Q: What does r2SCAN+rVV10 give for the (21-30) face of Ba₃SnN (P6₃/mmc)?
A: The surface energy γ is 0.6 J/m².

Q: What does r2SCAN+rVV10 give for the (310) face of HgCd₂SeS₂ (Cmc2₁)?
A: The surface energy γ is 0.4 J/m².

Task: estimate the r2SCAN result for the (001) face of GdFeO3-type YVO₃.
Answer: surface energy γ 1.6 J/m²

Task: estimate the r2SCAN+rVV10 result for the (110) surface of CuZnTe2 (I-42d).
Answer: surface energy γ 0.5 J/m²

Task: estimate the r2SCAN result for the (010) face of Ti₂NbTl (Cmcm).
Answer: surface energy γ 1.7 J/m²

Task: estimate the r2SCAN result for the (001) face of Mo₄N₃ (Imm2).
Answer: surface energy γ 2.5 J/m²

Q: What does r2SCAN give for the (310) face of LiCa₄B₃N₆ (Im-3m)?
A: The surface energy γ is 1.4 J/m².

Q: What does r2SCAN give for the (131) face of La₃Th₃Si₄ (Amm2)?
A: The surface energy γ is 1.1 J/m².

Task: estimate the r2SCAN result for the (311) face of δ-tantalum nitride (Fm-3m) (remark: perhaps lowered by a distortion).
Answer: surface energy γ 1.2 J/m²

Task: estimate the r2SCAN result for the (001) face of Mn₃P (I-4).
Answer: surface energy γ 1.5 J/m²

Task: estimate the r2SCAN result for the (111) face of CaB₄ (calcium tetraboride) (P4/mbm).
Answer: surface energy γ 1.9 J/m²

Task: estimate the r2SCAN result for the (001) face of RaAlSi₅O₂N₇ (P1) (remark: may be polar).
Answer: surface energy γ 2.5 J/m²

Q: What does r2SCAN give for the (11-1) face of Bi₆Zn₂Ru₈O₂₇ (C2)?
A: The surface energy γ is 1.0 J/m².

Q: What does r2SCAN give for the (110) face of Mn₅ZnGa₄ (P4/mmm)?
A: The surface energy γ is 1.3 J/m².

Q: What does r2SCAN+rVV10 give for the (10-13) face of Bi₄SnTe₇ (P-3m1)?
A: The surface energy γ is 0.4 J/m².

Q: What does r2SCAN give for the (211) face of barite-type calcium sulfate (Pnma)?
A: The surface energy γ is 0.5 J/m².

Q: What does r2SCAN give for the (001) face of SrCa(CO₃)₂ (Pmc2₁)?
A: The surface energy γ is 0.6 J/m².

Q: What does r2SCAN give for the (100) surface of FePd15Sn4 (P4/mmm)?
A: The surface energy γ is 1.6 J/m².

Task: estimate the r2SCAN+rVV10 result for the (10-2) surface of monoclinic K2TeBr6 (P21/c).
Answer: surface energy γ 0.1 J/m²

Task: estimate the r2SCAN result for the (0001) surface of Fe3CoGa (R-3m).
Answer: surface energy γ 2.3 J/m²

Q: What does r2SCAN give for the (114) face of FePd₁₂Sn₃ (P4/mmm)?
A: The surface energy γ is 1.3 J/m².

Q: What does r2SCAN+rVV10 give for the (110) surface of Cd2ZnTe2Se (Cmc21)?
A: The surface energy γ is 0.4 J/m².

Q: What does r2SCAN give for the (100) face of LiCo₅S₈ (F-43m)?
A: The surface energy γ is 0.6 J/m².

Q: What does r2SCAN give for the (100) face of MgPdAu₄ (C2/m)?
A: The surface energy γ is 1.0 J/m².